DFT results

DFT-r2SCAN run on a-InGaZnO4 at a low density of 5.24 g/cm³, O atom (neighbours Ga at 1.89 Å (which has 3 O), Zn at 1.99 Å (4 O), In at 2.16 Å (6 O), In at 2.39 Å (5 O); 3.27 Å from the defect) at an O vacancy (charge +1; the missing O was bonded to 1 In, 1 Ga and 1 Zn; nearest metals Ga at 1.7 Å, In at 2.2 Å, Zn at 3.0 Å, Zn at 3.4 Å and Zn at 3.8 Å) (remark: not checked against measurements; a learned potential made the glass; this form is never the stable one in HSE06) finished: ¹⁷O isotropic hyperfine coupling constant = -29.0 MHz, smallest-magnitude principal component of the oxygen-17 hyperfine interaction = -18.1 MHz, oxygen-17 principal hyperfine parameter A of intermediate magnitude = -18.2 MHz, ¹⁷O HFC tensor principal value of greatest magnitude = -50.7 MHz
HSE06 on r2SCAN geometries run on amorphous In-Ga-O with In:Ga = 1:1, O atom (neighbours Ga at 1.83 Å (which has 3 O), In at 2.15 Å (5 O), In at 2.20 Å (6 O); 2.89 Å from the defect) at an O vacancy (charge +1; the missing O was bonded to 3 Ga; nearest metals Ga at 1.9 Å, Ga at 2.2 Å, Ga at 2.2 Å, Ga at 3.3 Å and In at 3.3 Å) (remark: not checked against measurements; a learned potential made the glass; it may ionize in a larger cell; this form is never the stable one in HSE06) finished: ¹⁷O isotropic hyperfine coupling constant = -55.8 MHz, smallest-magnitude principal component of the oxygen-17 hyperfine interaction = -47.6 MHz, oxygen-17 principal hyperfine parameter A of intermediate magnitude = -48.2 MHz, ¹⁷O HFC tensor principal value of greatest magnitude = -71.6 MHz
HSE06 on r2SCAN geometries run on amorphous In-Zn oxide (In:Zn = 1:1), O atom (neighbours Zn at 1.93 Å (which has 5 O), Zn at 1.94 Å (4 O), In at 2.17 Å (5 O), In at 2.30 Å (4 O); 3.43 Å from the defect) at an O vacancy (charge +1; the missing O was bonded to 2 In and 1 Zn; nearest metals In at 2.0 Å, Zn at 2.1 Å, In at 2.3 Å, In at 3.1 Å and Zn at 3.8 Å) (remark: not checked against measurements; a learned potential made the glass; it may ionize in a larger cell; this form is never the stable one in HSE06) finished: ¹⁷O isotropic hyperfine coupling constant = -54.0 MHz, smallest-magnitude principal component of the oxygen-17 hyperfine interaction = -45.6 MHz, oxygen-17 principal hyperfine parameter A of intermediate magnitude = -45.7 MHz, ¹⁷O HFC tensor principal value of greatest magnitude = -70.8 MHz
LAK on r2SCAN geometries run on Ga2O3 in the amorphous state, O atom (neighbours Ga at 1.91 Å (which has 4 O), Ga at 1.94 Å (5 O), Ga at 1.96 Å (4 O); 2.39 Å from the defect) at an O vacancy (charge +1; the missing O was bonded to 2 Ga; nearest metals Ga at 1.7 Å, Ga at 1.9 Å, Ga at 3.0 Å, Ga at 3.5 Å and Ga at 3.6 Å) (remark: not checked against measurements; a learned potential made the glass; this form is never the stable one in HSE06) finished: ¹⁷O isotropic hyperfine coupling constant = -36.6 MHz, smallest-magnitude principal component of the oxygen-17 hyperfine interaction = -23.1 MHz, oxygen-17 principal hyperfine parameter A of intermediate magnitude = -23.2 MHz, ¹⁷O HFC tensor principal value of greatest magnitude = -63.5 MHz
DFT-r2SCAN run on amorphous In-Ga-Zn oxide (In:Ga:Zn = 3:1:2), O atom (neighbours Zn at 1.99 Å (which has 4 O), In at 2.03 Å (4 O), In at 2.33 Å (4 O), In at 2.38 Å (6 O); 3.02 Å from the defect) at an O vacancy (charge +1; the missing O was bonded to 3 In; nearest metals In at 2.1 Å, In at 2.3 Å, In at 3.0 Å, Zn at 3.4 Å and Zn at 3.4 Å) (remark: not checked against measurements; a learned potential made the glass; it may ionize in a larger cell; this form is never the stable one in HSE06) finished: ¹⁷O isotropic hyperfine coupling constant = -88.0 MHz, smallest-magnitude principal component of the oxygen-17 hyperfine interaction = -70.0 MHz, oxygen-17 principal hyperfine parameter A of intermediate magnitude = -71.0 MHz, ¹⁷O HFC tensor principal value of greatest magnitude = -122 MHz
DFT-r2SCAN run on amorphous 2:1:1 indium-gallium-zinc oxide, O atom (neighbours Ga at 1.98 Å (which has 3 O), In at 2.17 Å (5 O), Zn at 2.17 Å (3 O), In at 2.21 Å (6 O); 2.8 Å from the defect) at an O vacancy holding one H (charge 0; as H on metal; the missing O was bonded to 3 In and 1 Zn; nearest metals Ga at 1.7 Å, In at 1.8 Å, In at 2.3 Å, Zn at 2.9 Å and In at 3.6 Å) (remark: not checked against measurements; a learned potential made the glass; this form is never the stable one in HSE06) finished: ¹⁷O isotropic hyperfine coupling constant = -76.0 MHz, smallest-magnitude principal component of the oxygen-17 hyperfine interaction = -65.0 MHz, oxygen-17 principal hyperfine parameter A of intermediate magnitude = -65.0 MHz, ¹⁷O HFC tensor principal value of greatest magnitude = -99.0 MHz
DFT-r2SCAN run on amorphous 1:1:2 indium-gallium-zinc oxide, O atom (neighbours Ga at 1.87 Å (which has 4 O), Zn at 1.92 Å (3 O), Zn at 2.03 Å (4 O), In at 2.52 Å (6 O); 3.32 Å from the defect) at an O vacancy (charge +1; the missing O was bonded to 2 In and 2 Zn; nearest metals Zn at 1.7 Å, In at 2.3 Å, In at 2.8 Å, Zn at 3.1 Å and Ga at 3.1 Å) (remark: not checked against measurements; a learned potential made the glass; it may ionize in a larger cell; this form is never the stable one in HSE06) finished: ¹⁷O isotropic hyperfine coupling constant = -95.0 MHz, smallest-magnitude principal component of the oxygen-17 hyperfine interaction = -81.0 MHz, oxygen-17 principal hyperfine parameter A of intermediate magnitude = -81.0 MHz, ¹⁷O HFC tensor principal value of greatest magnitude = -122 MHz
DFT-r2SCAN run on amorphous In-Zn-O with In:Zn = 1:3, O atom (neighbours Zn at 1.92 Å (which has 3 O), Zn at 1.99 Å (4 O), Zn at 2.02 Å (4 O), In at 2.20 Å (6 O); 2.75 Å from the defect) at an O vacancy (charge +1; the missing O was bonded to 1 In and 3 Zn; nearest metals Zn at 1.6 Å, In at 2.1 Å, Zn at 2.1 Å, Zn at 2.5 Å and Zn at 3.1 Å) (remark: not checked against measurements; a learned potential made the glass; it may ionize in a larger cell; this form is never the stable one in HSE06) finished: ¹⁷O isotropic hyperfine coupling constant = -39.1 MHz, smallest-magnitude principal component of the oxygen-17 hyperfine interaction = -31.8 MHz, oxygen-17 principal hyperfine parameter A of intermediate magnitude = -32.1 MHz, ¹⁷O HFC tensor principal value of greatest magnitude = -53.4 MHz
HSE06 on r2SCAN geometries run on amorphous 5:1:6 indium-gallium-zinc oxide, O atom (neighbours Zn at 1.96 Å (which has 4 O), Zn at 1.99 Å (4 O), Zn at 2.04 Å (4 O), Zn at 2.07 Å (4 O); 2.34 Å from the defect) at interstitial H (charge 0; as H on metal; nearest metals Zn at 1.7 Å, Zn at 2.0 Å, Zn at 2.5 Å, In at 2.6 Å and Zn at 3.0 Å) (remark: a learned potential made the glass; the structure isn't a minimum in HSE06; this form is never the stable one in HSE06) finished: ¹⁷O isotropic hyperfine coupling constant = -35.0 MHz, smallest-magnitude principal component of the oxygen-17 hyperfine interaction = 0.0 MHz, oxygen-17 principal hyperfine parameter A of intermediate magnitude = -1.0 MHz, ¹⁷O HFC tensor principal value of greatest magnitude = -105 MHz
LAK on r2SCAN geometries run on amorphous In-Ga-Zn oxide (In:Ga:Zn = 2:1:3), O atom (neighbours Ga at 1.80 Å (which has 3 O), Zn at 1.97 Å (4 O), In at 2.12 Å (6 O); 2.76 Å from the defect) at an O vacancy holding one H (charge 0; as H on metal; the missing O was bonded to 2 In, 1 Ga and 1 Zn; nearest metals Zn at 2.1 Å, In at 2.2 Å, In at 2.2 Å, Ga at 2.2 Å and Zn at 3.4 Å) (remark: not checked against measurements; a learned potential made the glass; this form is never the stable one in HSE06) finished: ¹⁷O isotropic hyperfine coupling constant = -14.2 MHz, smallest-magnitude principal component of the oxygen-17 hyperfine interaction = -5.2 MHz, oxygen-17 principal hyperfine parameter A of intermediate magnitude = -5.5 MHz, ¹⁷O HFC tensor principal value of greatest magnitude = -32.0 MHz
LAK on r2SCAN geometries run on amorphous 2:2:1 indium-gallium-zinc oxide, O atom (neighbours Ga at 1.80 Å (which has 5 O), Zn at 1.94 Å (4 O), Zn at 1.95 Å (4 O); H at 2.22 Å; 2.22 Å from the defect) at interstitial H (charge 0; as H on metal; nearest metals Zn at 2.0 Å, Zn at 2.1 Å, Ga at 2.8 Å, Zn at 2.9 Å and Ga at 3.0 Å) (remark: a learned potential made the glass; this form is never the stable one in HSE06) finished: ¹⁷O isotropic hyperfine coupling constant = -46.8 MHz, smallest-magnitude principal component of the oxygen-17 hyperfine interaction = -25.9 MHz, oxygen-17 principal hyperfine parameter A of intermediate magnitude = -26.7 MHz, ¹⁷O HFC tensor principal value of greatest magnitude = -87.8 MHz
HSE06 on r2SCAN geometries run on amorphous Ga-Zn-O with Ga:Zn = 1:1, O atom (neighbours Ga at 1.83 Å (which has 3 O), Ga at 1.85 Å (4 O), Zn at 1.91 Å (4 O); 2.95 Å from the defect) at an O vacancy (charge +1; the missing O was bonded to 1 Ga and 2 Zn; nearest metals Ga at 1.8 Å, Zn at 2.1 Å, Zn at 2.2 Å, Ga at 2.9 Å and Ga at 3.3 Å) (remark: not checked against measurements; a learned potential made the glass; this form is never the stable one in HSE06) finished: ¹⁷O isotropic hyperfine coupling constant = -108 MHz, smallest-magnitude principal component of the oxygen-17 hyperfine interaction = -98.0 MHz, oxygen-17 principal hyperfine parameter A of intermediate magnitude = -99.0 MHz, ¹⁷O HFC tensor principal value of greatest magnitude = -128 MHz
DFT-r2SCAN run on amorphous Ga-Zn-O with Ga:Zn = 2:1, O atom (neighbours Ga at 1.79 Å (which has 3 O), Zn at 1.91 Å (4 O), Zn at 2.07 Å (4 O); 1.72 Å from the defect) at an O vacancy holding one H (charge 0; as H on metal; the missing O was bonded to 2 Ga and 1 Zn; nearest metals Zn at 1.6 Å, Ga at 1.9 Å, Ga at 2.2 Å, Zn at 3.3 Å and Zn at 3.6 Å) (remark: not checked against measurements; a learned potential made the glass; this form is never the stable one in HSE06) finished: ¹⁷O isotropic hyperfine coupling constant = -30.4 MHz, smallest-magnitude principal component of the oxygen-17 hyperfine interaction = -10.9 MHz, oxygen-17 principal hyperfine parameter A of intermediate magnitude = -11.1 MHz, ¹⁷O HFC tensor principal value of greatest magnitude = -69.3 MHz
LAK on r2SCAN geometries run on amorphous 5:1:3 indium-gallium-zinc oxide, O atom (neighbours Ga at 1.88 Å (which has 3 O), Ga at 1.91 Å (4 O), Zn at 2.10 Å (5 O), In at 2.33 Å (5 O); 2.9 Å from the defect) at an O vacancy (charge +1; the missing O was bonded to 1 Ga and 2 Zn; nearest metals Ga at 1.8 Å, Zn at 2.0 Å, Zn at 2.2 Å, In at 2.9 Å and Ga at 3.4 Å) (remark: not checked against measurements; a learned potential made the glass; this form is never the stable one in HSE06) finished: ¹⁷O isotropic hyperfine coupling constant = -34.0 MHz, smallest-magnitude principal component of the oxygen-17 hyperfine interaction = -26.1 MHz, oxygen-17 principal hyperfine parameter A of intermediate magnitude = -26.5 MHz, ¹⁷O HFC tensor principal value of greatest magnitude = -49.4 MHz
LAK on r2SCAN geometries run on amorphous Ga-Zn-O with Ga:Zn = 5:1, O atom (neighbours Ga at 1.89 Å (which has 3 O), Ga at 1.95 Å (4 O), Ga at 1.97 Å (6 O), Zn at 2.04 Å (4 O); 2.46 Å from the defect) at an O vacancy (charge +1; the missing O was bonded to 3 Ga and 1 Zn; nearest metals Ga at 1.7 Å, Ga at 2.1 Å, Ga at 2.1 Å, Zn at 2.7 Å and Ga at 3.5 Å) (remark: not checked against measurements; a learned potential made the glass; this form is never the stable one in HSE06) finished: ¹⁷O isotropic hyperfine coupling constant = -57.2 MHz, smallest-magnitude principal component of the oxygen-17 hyperfine interaction = -46.9 MHz, oxygen-17 principal hyperfine parameter A of intermediate magnitude = -47.3 MHz, ¹⁷O HFC tensor principal value of greatest magnitude = -77.5 MHz
DFT-r2SCAN run on amorphous 1:3:6 indium-gallium-zinc oxide, O atom (neighbours Zn at 2.07 Å (which has 4 O), In at 2.10 Å (5 O), Zn at 2.11 Å (5 O), In at 2.12 Å (4 O); 2.76 Å from the defect) at an O vacancy (charge +1; the missing O was bonded to 3 In and 1 Zn; nearest metals In at 2.3 Å, Zn at 2.5 Å, In at 2.5 Å, In at 2.6 Å and In at 3.0 Å) (remark: not checked against measurements; a learned potential made the glass; it may ionize in a larger cell; this form is never the stable one in HSE06) finished: ¹⁷O isotropic hyperfine coupling constant = -78.0 MHz, smallest-magnitude principal component of the oxygen-17 hyperfine interaction = -66.0 MHz, oxygen-17 principal hyperfine parameter A of intermediate magnitude = -67.0 MHz, ¹⁷O HFC tensor principal value of greatest magnitude = -102 MHz
DFT-r2SCAN run on amorphous In-Ga-Zn oxide (In:Ga:Zn = 2:3:1), O atom (neighbours Ga at 1.85 Å (which has 4 O), Zn at 1.94 Å (4 O), Zn at 2.04 Å (4 O), In at 2.39 Å (4 O); 2.77 Å from the defect) at an O vacancy (charge +1; the missing O was bonded to 2 In, 1 Ga and 1 Zn; nearest metals Zn at 1.6 Å, In at 1.9 Å, In at 2.4 Å, Ga at 2.6 Å and Ga at 3.7 Å) (remark: not checked against measurements; a learned potential made the glass; it may ionize in a larger cell; this form is never the stable one in HSE06) finished: ¹⁷O isotropic hyperfine coupling constant = -104 MHz, smallest-magnitude principal component of the oxygen-17 hyperfine interaction = -93.0 MHz, oxygen-17 principal hyperfine parameter A of intermediate magnitude = -93.0 MHz, ¹⁷O HFC tensor principal value of greatest magnitude = -124 MHz
DFT-r2SCAN run on amorphous 2:1:2 indium-gallium-zinc oxide, O atom (neighbours Ga at 1.91 Å (which has 5 O), Zn at 1.92 Å (4 O), In at 2.06 Å (5 O); 2.33 Å from the defect) at interstitial H (charge 0; as H on metal; nearest metals Zn at 1.7 Å, Zn at 1.8 Å, In at 2.9 Å, In at 3.3 Å and In at 3.5 Å) (remark: a learned potential made the glass; the structure isn't a minimum in HSE06; this form is never the stable one in HSE06) finished: ¹⁷O isotropic hyperfine coupling constant = -49.1 MHz, smallest-magnitude principal component of the oxygen-17 hyperfine interaction = -27.5 MHz, oxygen-17 principal hyperfine parameter A of intermediate magnitude = -27.9 MHz, ¹⁷O HFC tensor principal value of greatest magnitude = -92.1 MHz
LAK on r2SCAN geometries run on amorphous In-Zn oxide (In:Zn = 2:1), O atom (neighbours In at 2.16 Å (which has 4 O), In at 2.23 Å (6 O), In at 2.32 Å (6 O), In at 2.34 Å (6 O); 4.51 Å from the defect) at an O vacancy holding one H (charge 0; as H on metal; the missing O was bonded to 4 In; nearest metals In at 2.0 Å, In at 2.2 Å, In at 2.2 Å, In at 2.7 Å and Zn at 3.6 Å) (remark: not checked against measurements; a learned potential made the glass; it may ionize in a larger cell; this form is never the stable one in HSE06) finished: ¹⁷O isotropic hyperfine coupling constant = -62.6 MHz, smallest-magnitude principal component of the oxygen-17 hyperfine interaction = -49.8 MHz, oxygen-17 principal hyperfine parameter A of intermediate magnitude = -50.2 MHz, ¹⁷O HFC tensor principal value of greatest magnitude = -87.8 MHz
DFT-r2SCAN run on amorphous 1:3:2 indium-gallium-zinc oxide, O atom (neighbours Ga at 1.86 Å (which has 3 O), Ga at 1.89 Å (4 O), In at 2.24 Å (5 O); 3.12 Å from the defect) at an O vacancy (charge +1; the missing O was bonded to 1 In, 1 Ga and 1 Zn; nearest metals Ga at 1.7 Å, Zn at 2.0 Å, In at 2.5 Å, Ga at 3.1 Å and In at 3.5 Å) (remark: not checked against measurements; a learned potential made the glass; this form is never the stable one in HSE06) finished: ¹⁷O isotropic hyperfine coupling constant = -48.8 MHz, smallest-magnitude principal component of the oxygen-17 hyperfine interaction = -34.1 MHz, oxygen-17 principal hyperfine parameter A of intermediate magnitude = -34.5 MHz, ¹⁷O HFC tensor principal value of greatest magnitude = -77.8 MHz
DFT-r2SCAN run on amorphous Ga-Zn-O with Ga:Zn = 1:2, O atom (neighbours Ga at 1.93 Å (which has 3 O), Zn at 1.99 Å (4 O), Zn at 2.00 Å (4 O), Zn at 2.08 Å (3 O); 2.46 Å from the defect) at an O vacancy holding one H (charge 0; as H on metal; the missing O was bonded to 1 Ga and 3 Zn; nearest metals Zn at 1.7 Å, Zn at 1.9 Å, Zn at 2.3 Å, Ga at 2.7 Å and Zn at 3.3 Å) (remark: not checked against measurements; a learned potential made the glass; this form is never the stable one in HSE06) finished: ¹⁷O isotropic hyperfine coupling constant = -69.0 MHz, smallest-magnitude principal component of the oxygen-17 hyperfine interaction = -57.6 MHz, oxygen-17 principal hyperfine parameter A of intermediate magnitude = -58.2 MHz, ¹⁷O HFC tensor principal value of greatest magnitude = -91.1 MHz
DFT-r2SCAN run on amorphous 4:1:1 indium-gallium-zinc oxide, O atom (neighbours Zn at 2.08 Å (which has 4 O), In at 2.11 Å (6 O), In at 2.16 Å (5 O), Zn at 2.38 Å (5 O); 2.33 Å from the defect) at interstitial H (charge 0; as H on metal; nearest metals Zn at 1.7 Å, In at 2.5 Å, In at 2.7 Å, Zn at 2.9 Å and In at 3.1 Å) (remark: a learned potential made the glass; the structure isn't a minimum in HSE06; this form is never the stable one in HSE06) finished: ¹⁷O isotropic hyperfine coupling constant = -44.0 MHz, smallest-magnitude principal component of the oxygen-17 hyperfine interaction = -16.0 MHz, oxygen-17 principal hyperfine parameter A of intermediate magnitude = -16.0 MHz, ¹⁷O HFC tensor principal value of greatest magnitude = -98.0 MHz
HSE06 on r2SCAN geometries run on amorphous 1:4:1 indium-gallium-zinc oxide, O atom (neighbours Ga at 1.82 Å (which has 3 O), Zn at 1.88 Å (4 O), Zn at 1.94 Å (4 O); 2.67 Å from the defect) at an O vacancy (charge +1; the missing O was bonded to 3 Ga; nearest metals Ga at 1.8 Å, Ga at 2.0 Å, Ga at 2.2 Å, Zn at 2.9 Å and Ga at 2.9 Å) (remark: not checked against measurements; a learned potential made the glass; it may ionize in a larger cell; this form is never the stable one in HSE06) finished: ¹⁷O isotropic hyperfine coupling constant = -60.5 MHz, smallest-magnitude principal component of the oxygen-17 hyperfine interaction = -44.4 MHz, oxygen-17 principal hyperfine parameter A of intermediate magnitude = -44.8 MHz, ¹⁷O HFC tensor principal value of greatest magnitude = -92.2 MHz
DFT-r2SCAN run on amorphous In-Ga-O with In:Ga = 1:5, O atom (neighbours Ga at 1.86 Å (which has 4 O), Ga at 1.89 Å (5 O), In at 2.15 Å (4 O); 5.02 Å from the defect) at an O vacancy holding one H (charge 0; as H on metal; the missing O was bonded to 3 Ga; nearest metals Ga at 1.7 Å, Ga at 1.9 Å, Ga at 2.2 Å, In at 3.1 Å and Ga at 3.4 Å) (remark: not checked against measurements; a learned potential made the glass; this form is never the stable one in HSE06) finished: ¹⁷O isotropic hyperfine coupling constant = -94.0 MHz, smallest-magnitude principal component of the oxygen-17 hyperfine interaction = -81.0 MHz, oxygen-17 principal hyperfine parameter A of intermediate magnitude = -81.0 MHz, ¹⁷O HFC tensor principal value of greatest magnitude = -119 MHz
DFT-r2SCAN run on amorphous In-Ga-O with In:Ga = 2:1, O atom (neighbours In at 2.06 Å (which has 3 O), In at 2.14 Å (6 O), In at 2.18 Å (6 O); 3.71 Å from the defect) at an O vacancy (charge +1; the missing O was bonded to 4 In; nearest metals In at 2.1 Å, In at 2.2 Å, In at 2.3 Å, In at 2.7 Å and Ga at 3.6 Å) (remark: not checked against measurements; a learned potential made the glass; this form is never the stable one in HSE06) finished: ¹⁷O isotropic hyperfine coupling constant = -25.5 MHz, smallest-magnitude principal component of the oxygen-17 hyperfine interaction = -14.8 MHz, oxygen-17 principal hyperfine parameter A of intermediate magnitude = -14.9 MHz, ¹⁷O HFC tensor principal value of greatest magnitude = -46.8 MHz
LAK on r2SCAN geometries run on amorphous 10:1:1 indium-gallium-zinc oxide, O atom (neighbours In at 2.05 Å (which has 3 O), In at 2.08 Å (6 O), In at 2.15 Å (5 O); 4.97 Å from the defect) at an O vacancy holding one H (charge 0; as H on metal; the missing O was bonded to 3 In; nearest metals In at 2.1 Å, In at 2.1 Å, In at 3.1 Å, In at 3.7 Å and Ga at 3.7 Å) (remark: not checked against measurements; a learned potential made the glass; it may ionize in a larger cell; this form is never the stable one in HSE06) finished: ¹⁷O isotropic hyperfine coupling constant = -62.7 MHz, smallest-magnitude principal component of the oxygen-17 hyperfine interaction = -55.2 MHz, oxygen-17 principal hyperfine parameter A of intermediate magnitude = -55.7 MHz, ¹⁷O HFC tensor principal value of greatest magnitude = -77.2 MHz
HSE06 on r2SCAN geometries run on amorphous 4:2:3 indium-gallium-zinc oxide, O atom (neighbours Zn at 1.91 Å (which has 4 O), Zn at 1.97 Å (4 O), In at 2.15 Å (5 O), In at 2.36 Å (6 O); 2.5 Å from the defect) at an O vacancy holding one H (charge 0; as H on metal; the missing O was bonded to 1 In, 1 Ga and 2 Zn; nearest metals In at 1.7 Å, In at 2.2 Å, In at 2.3 Å, Zn at 2.9 Å and Ga at 3.4 Å) (remark: not checked against measurements; a learned potential made the glass; this form is never the stable one in HSE06) finished: ¹⁷O isotropic hyperfine coupling constant = -23.7 MHz, smallest-magnitude principal component of the oxygen-17 hyperfine interaction = -16.0 MHz, oxygen-17 principal hyperfine parameter A of intermediate magnitude = -16.1 MHz, ¹⁷O HFC tensor principal value of greatest magnitude = -39.1 MHz
DFT-r2SCAN run on amorphous In-Zn-O with In:Zn = 1:5, O atom (neighbours Zn at 2.04 Å (which has 5 O), Zn at 2.05 Å (4 O), In at 2.22 Å (6 O), In at 2.31 Å (5 O), In at 2.61 Å (6 O); H at 2.25 Å; 2.25 Å from the defect) at interstitial H (charge 0; as H on metal; nearest metals Zn at 1.7 Å, Zn at 2.2 Å, Zn at 2.6 Å, In at 2.6 Å and Zn at 2.6 Å) (remark: a learned potential made the glass; this form is never the stable one in HSE06) finished: ¹⁷O isotropic hyperfine coupling constant = -32.5 MHz, smallest-magnitude principal component of the oxygen-17 hyperfine interaction = -16.9 MHz, oxygen-17 principal hyperfine parameter A of intermediate magnitude = -17.0 MHz, ¹⁷O HFC tensor principal value of greatest magnitude = -63.6 MHz
DFT-r2SCAN run on amorphous 1:2:1 indium-gallium-zinc oxide, O atom (neighbours Ga at 1.87 Å (which has 4 O), Ga at 1.91 Å (5 O), Ga at 1.92 Å (5 O); 2.34 Å from the defect) at interstitial H (charge 0; as H on metal; nearest metals Zn at 1.7 Å, Zn at 2.6 Å, Ga at 2.9 Å, Ga at 3.2 Å and Zn at 3.3 Å) (remark: a learned potential made the glass; the structure isn't a minimum in HSE06; this form is never the stable one in HSE06) finished: ¹⁷O isotropic hyperfine coupling constant = -27.0 MHz, smallest-magnitude principal component of the oxygen-17 hyperfine interaction = -17.9 MHz, oxygen-17 principal hyperfine parameter A of intermediate magnitude = -17.9 MHz, ¹⁷O HFC tensor principal value of greatest magnitude = -45.3 MHz
DFT-r2SCAN run on amorphous In-Zn-O with In:Zn = 1:2, O atom (neighbours Zn at 1.96 Å (which has 4 O), Zn at 2.02 Å (4 O), Zn at 2.02 Å (5 O), In at 2.16 Å (5 O); 2.48 Å from the defect) at interstitial H (charge 0; as H on metal; nearest metals Zn at 1.7 Å, In at 2.1 Å, In at 2.5 Å, Zn at 2.9 Å and Zn at 3.0 Å) (remark: a learned potential made the glass; the structure isn't a minimum in HSE06; this form is never the stable one in HSE06) finished: ¹⁷O isotropic hyperfine coupling constant = -26.8 MHz, smallest-magnitude principal component of the oxygen-17 hyperfine interaction = -3.1 MHz, oxygen-17 principal hyperfine parameter A of intermediate magnitude = -3.2 MHz, ¹⁷O HFC tensor principal value of greatest magnitude = -74.0 MHz
LAK on r2SCAN geometries run on amorphous In-Ga-O with In:Ga = 3:1, O atom (neighbours In at 2.06 Å (which has 5 O), In at 2.07 Å (5 O), In at 2.14 Å (5 O); 1.8 Å from the defect) at an O vacancy holding one H (charge 0; as H on metal; the missing O was bonded to 4 In; nearest metals In at 1.9 Å, In at 2.0 Å, In at 2.4 Å, In at 3.8 Å and In at 3.8 Å) (remark: not checked against measurements; a learned potential made the glass; it may ionize in a larger cell; this form is never the stable one in HSE06) finished: ¹⁷O isotropic hyperfine coupling constant = -52.4 MHz, smallest-magnitude principal component of the oxygen-17 hyperfine interaction = -45.8 MHz, oxygen-17 principal hyperfine parameter A of intermediate magnitude = -46.3 MHz, ¹⁷O HFC tensor principal value of greatest magnitude = -65.0 MHz
DFT-r2SCAN run on amorphous In-Zn-O with In:Zn = 5:1, O atom (neighbours Zn at 2.02 Å (which has 5 O), In at 2.13 Å (5 O), In at 2.17 Å (6 O), In at 2.18 Å (6 O); 2.68 Å from the defect) at interstitial H (charge 0; as H on metal; nearest metals In at 2.0 Å, In at 2.1 Å, Zn at 3.1 Å, In at 3.2 Å and In at 3.5 Å) (remark: a learned potential made the glass; the structure isn't a minimum in HSE06; this form is never the stable one in HSE06) finished: ¹⁷O isotropic hyperfine coupling constant = -10.5 MHz, smallest-magnitude principal component of the oxygen-17 hyperfine interaction = -0.2 MHz, oxygen-17 principal hyperfine parameter A of intermediate magnitude = -0.3 MHz, ¹⁷O HFC tensor principal value of greatest magnitude = -30.9 MHz